amorphous Ta54Hf25Zr21 oxide / r2SCAN+rVV10 (remark: a learned potential made the glass) / gravimetric density: 7.627 g/cm^3 / Young's modulus of elasticity: 107 GPa / average cation CN: 5.99 / average bond length: 2.041 Å / formation energy per atom: -3.30 eV atom⁻¹